First-principles data

r2SCAN ΔSCF on r2SCAN+rVV10 geometries predicts that a surface Hf atom (bonded to 7 O, and to F of the adsorbate; 1.9 Å below the adsorbate-free surface's top heavy atom) beside intact adsorbed MoF6 on hydroxyl-covered monoclinic HfO2(-111) with OH densities of 2.3 nm⁻² (terminal) and 2.3 nm⁻² (bridging) (at a coverage of 0.76/nm²) (remark: its lab check passed, but had no case like this; partly dissociated, with a bond stretched by over 18%; less sure for a transition metal in a compound) has a Hf 4f7/2 chemical shift referenced to the substrate's own Hf 4f7/2 line of 0.42 eV, an initial-state Hf 4f7/2 chemical shift referenced to the substrate signal of 0.31 eV and a relaxation contribution to the Hf 4f7/2 chemical shift with respect to the substrate peak of 0.11 eV. PBEsol ΔSCF on r2SCAN+rVV10 geometries gives a Hf atom (bonded to O and 11 C, and to O of the surface) of intact adsorbed Hf(MeCp)2Me(OMe) on dried a-SiO2 with strained, exposed Si atoms and 1.4 free OH groups per nm² (at a coverage of 0.69/nm²) (remark: not checked against measurements; one small patch, and a learned potential made the glass; the surface is metastable, as it has a lower form; less sure for a transition metal in a compound) a core-level Hf 4f7/2 binding-energy shift (relative to Hf bonded to O and 11 C in gaseous Hf(MeCp)2Me(OMe)) of 0.45 eV.